First-principles data

PS4ScZr2(0001) surface (R-3m) by r2SCAN → surface energy 0.11 J/m²
FPb26RbSe26(001) surface (Cm) by r2SCAN → surface energy 0.21 J/m²
intermetallic LaPtAuSn2(013) surface (P2_1/m) by r2SCAN → surface energy 1.01 J/m²
C2N5Ti8(100) surface (P4_12_12) by r2SCAN → surface energy 1.77 J/m²
tantalum niobium oxide (TaNb38O40) (P1), (1-10) facet by r2SCAN → surface energy 2.15 J/m²
MnNi3Pt4 (I4/mmm), (213) surface by r2SCAN → surface energy 1.98 J/m²
CuGe2P3(101) surface (Cc) by r2SCAN → surface energy 0.89 J/m²
Rb2PtI6 (Fm-3m), (511) surface by r2SCAN (remark: perhaps lowered by a distortion) → surface energy 0.14 J/m²
intermetallic Mg3In4(150) surface (Cmmm) by r2SCAN+rVV10 → surface energy 0.69 J/m²
potassium tungsten sulfide (K3WS4) (Pnma), (011) facet by r2SCAN → surface energy 0.23 J/m²
As2Ge2Ir6KSi2Sr2(001) surface (I4/mmm) by r2SCAN → surface energy 0.34 J/m²
MgPt (P4/mmm), (100) surface by r2SCAN → surface energy 1.73 J/m²
mercury iridium selenide (HgIr2Se4) (Fd-3m), (111) facet by r2SCAN → surface energy 0.81 J/m²
MgCd2ZnS4 (I-4), (114) surface by r2SCAN+rVV10 → surface energy 0.86 J/m²
AlCaNaO6Te(01-15) surface (R3) by r2SCAN (remark: may be polar) → surface energy 1.45 J/m²
Cu16Mg7PtS8Se24Si8(11-1) surface (Cm) by r2SCAN → surface energy 0.47 J/m²
chromic arsenite(001) surface (Pnma) by r2SCAN+U → surface energy 0.42 J/m²
niobium platinum boride (NbPt7B) (P4/mcc), (102) facet by r2SCAN+rVV10 (remark: perhaps lowered by a distortion) → surface energy 1.69 J/m²
barium zinc tantalum oxide (Ba2ZnTaO6) (Fm-3m), (110) facet by r2SCAN → surface energy 0.90 J/m²
calcium magnesium selenide (Ca3MgSe4) (Pm-3m), (100) facet by r2SCAN+rVV10 → surface energy 0.52 J/m²
B4C2LaPa(10-14) surface (R-3m) by r2SCAN → surface energy 1.65 J/m²
MgZnP2Se6 (P21), (010) surface by r2SCAN+rVV10 → surface energy 0.13 J/m²
calcium molybdenum oxide (Ca3MoO6) (P2_1/c), (11-2) facet by r2SCAN → surface energy 1.06 J/m²
intermetallic La2CuGa3(10-11) surface (P6/mmm) by r2SCAN → surface energy 1.10 J/m²
thallium tungsten oxide (Tl2WO6) (P2_1/c), (100) facet by r2SCAN → surface energy 0.55 J/m²
vanadium boride (V5B6) (I4_1/amd), (114) facet by r2SCAN → surface energy 3.33 J/m²
Hf2LaN10Ta2Y3(012) surface (P1) by r2SCAN → surface energy 1.55 J/m²
intermetallic RhPd3Bi8(3-1-21) surface (R-3) by r2SCAN+rVV10 (remark: perhaps lowered by a distortion) → surface energy 0.81 J/m²
zirconium tantalum carbide (Zr3Ta8C7) (C2/m), (40-1) facet by r2SCAN → surface energy 2.51 J/m²
Hf3NSi3TaW(10-10) surface (P-6c2) by r2SCAN → surface energy 2.25 J/m²
SrCu2ZnSe3 (Pnma), (011) surface by r2SCAN → surface energy 0.43 J/m²
AlO5PV(100) surface (C2/c) by r2SCAN (remark: may be polar) → surface energy 1.39 J/m²